First-principles data

## cubic zirconium nitride (ZrN) (Fm-3m, #225), uniaxial tension along [100] superimposed on a constant hydrostatic pressure of 4 GPa, other stress components relaxed, stress and strain relative to the hydrostatic state
RPBE results
remark: not checked against measurements; in r2SCAN an instability sets in before the peak
ideal tensile strength (ITS, first local maximum in true stress): 28.5 GPa
critical engineering strain εc at peak tensile stress: 12.5 %